First-principles data

solid Gd(C13H28N3)(C5H5)2 (C13H28N3 has SMILES CC(C)N=C([N-]C(C)C)N(C(C)C)C(C)C), hypothetical molecular crystal, P21/c, primitive cell containing 4 f.u., structure prototype: the Y analog
functional: rev-vdW-DF2
remark: this method missed its lab check on differences between like compounds; this functional's sublimation energies depend on the pseudopotentials
energy of sublimation in the static-lattice approximation: 143.4 kJ/mol
heat of sublimation at 298 K (approximated as static energy − 2RT): 138.4 kJ/mol
intermolecular cohesive energy (molecules fixed in their crystal conformation): 148.8 kJ/mol
ΔE_relax (isolated molecule, crystal geometry → optimized geometry): -5.4 kJ/mol

bulk solid Mn(C9H9S)(CO)3, molecular solid, space group: P21/m, formula units per primitive cell: 2
functional: PBE0-D4//rev-vdW-DF2
remark: the same calculation in rev-vdW-DF2 missed its lab check on differences between like compounds
energy of sublimation in the static-lattice approximation: 98.6 kJ/mol
latent heat of sublimation at 298 K: 93.3 kJ/mol
D4 London dispersion contribution to the sublimation energy (no vibrations): 104.6 kJ/mol

solid In(C8H18PS2)3 (C8H18PS2 has SMILES CC(C)CP(=S)([S-])CC(C)C), molecular solid, space group: R-3, formula units per primitive cell: 2
functional: PBE0-D4//rev-vdW-DF2
remark: the same calculation in rev-vdW-DF2 missed its lab check on differences between like compounds
energy of sublimation in the static-lattice approximation: 178.7 kJ/mol
latent heat of sublimation at 298 K: 175.9 kJ/mol
D4 London dispersion contribution to the sublimation energy (no vibrations): 193.2 kJ/mol

solid Pt(C8H11O2)2 (C8H11O2 has SMILES CC(=O)C1=C([O-])CCCC1), molecular crystal, space group Pbca, 4 formula units per primitive cell, hypothetical packing copied from the Pd analogue
functional: PBE0-D4//rev-vdW-DF2
remark: the same calculation in rev-vdW-DF2 missed its lab check on differences between like compounds
energy of sublimation in the static-lattice approximation: 152.8 kJ/mol
heat of sublimation at 298 K (approximated as static energy − 2RT): 147.9 kJ/mol
D4 London dispersion contribution to the sublimation energy (no vibrations): 158.5 kJ/mol

solid Lu(C5H4SiMe3)3 (C5H4SiMe3 has SMILES C[Si](C)(C)c1cc[cH-]c1), molecular crystal, space group Pbca, 8 formula units per primitive cell
functional: r2SCAN-D4//rev-vdW-DF2
remark: the same calculation in rev-vdW-DF2 missed its lab check on differences between like compounds
energy of sublimation in the static-lattice approximation: 128.7 kJ/mol
heat of sublimation at 298 K (approximated as static energy − 2RT): 123.7 kJ/mol
D4 London dispersion contribution to the sublimation energy (no vibrations): 96.7 kJ/mol

solid Fe(C5H7O3)3 (C5H7O3 has SMILES COC(=O)C=C(C)[O-]), hypothetical molecular crystal, P-1, primitive cell containing 2 f.u., structure prototype: the Al analog
functional: PBE0-D4//rev-vdW-DF2
remark: the same calculation in rev-vdW-DF2 missed its lab check on differences between like compounds
energy of sublimation in the static-lattice approximation: 130.6 kJ/mol
latent heat of sublimation at 298 K: 126.0 kJ/mol
D4 London dispersion contribution to the sublimation energy (no vibrations): 125.1 kJ/mol

solid Cr(C6H7N)(CO)3 (C6H7N has SMILES Nc1ccccc1), molecular solid, space group: P-1, formula units per primitive cell: 2
functional: r2SCAN-D4//rev-vdW-DF2
remark: the same calculation in rev-vdW-DF2 missed its lab check on differences between like compounds
energy of sublimation in the static-lattice approximation: 124.5 kJ/mol
latent heat of sublimation at 298 K: 118.2 kJ/mol
D4 London dispersion contribution to the sublimation energy (no vibrations): 52.2 kJ/mol

solid C4ClF10Sb (SMILES FC(F)(F)[C](F)(F)[Sb]([Cl])[C](F)(F)C(F)(F)F), molecular crystal, space group P21/c, 4 formula units per primitive cell
functional: r2SCAN+rVV10//rev-vdW-DF2
remark: the same calculation in rev-vdW-DF2 missed its lab check on differences between like compounds; the crystal's bond lengths may be wrong, to judge by measurements
energy of sublimation in the static-lattice approximation: 90.0 kJ/mol
latent heat of sublimation at 298 K: 85.4 kJ/mol

sublimation Al2(C5H10N)2(Me)4(s) → Al2(C5H10N)2(Me)4(g) (C5H10N has SMILES [NH-]C1CCCC1), molecular solid, space group P41212, 4 formula units in the primitive cell
functional: r2SCAN+rVV10//rev-vdW-DF2
remark: the same calculation in rev-vdW-DF2 missed its lab check on differences between like compounds
energy of sublimation in the static-lattice approximation: 125.7 kJ/mol
latent heat of sublimation at 298 K: 122.7 kJ/mol

solid Hf(C14H25N2)2(NMe2)2 (C14H25N2 has SMILES CC(=NC1CCCCC1)[N-]C1CCCCC1), hypothetical molecular crystal, P21/c, primitive cell containing 4 f.u., structure prototype: the Zr analog
functional: PBE0-D4//rev-vdW-DF2
remark: the same calculation in rev-vdW-DF2 missed its lab check on differences between like compounds
energy of sublimation in the static-lattice approximation: 143.2 kJ/mol
heat of sublimation at 298 K (approximated as static energy − 2RT): 138.2 kJ/mol
D4 London dispersion contribution to the sublimation energy (no vibrations): 178.2 kJ/mol

solid Cr(C11H14)(CO)3 (C11H14 has SMILES CC1Cc2ccccc2C1C), molecular solid, space group P212121, 4 formula units in the primitive cell
functional: r2SCAN+rVV10//rev-vdW-DF2
remark: the same calculation in rev-vdW-DF2 missed its lab check on differences between like compounds
energy of sublimation in the static-lattice approximation: 119.1 kJ/mol
latent heat of sublimation at 298 K: 113.3 kJ/mol

solid Cr(C14H24N)2 (C14H24N has SMILES Cc1c(C(C)(C)C)[n-]c(C(C)(C)C)c1C), molecular solid, space group: P21/c, formula units per primitive cell: 4
functional: r2SCAN+rVV10//rev-vdW-DF2
remark: the same calculation in rev-vdW-DF2 missed its lab check on differences between like compounds
energy of sublimation in the static-lattice approximation: 135.7 kJ/mol
heat of sublimation at 298 K (approximated as static energy − 2RT): 130.8 kJ/mol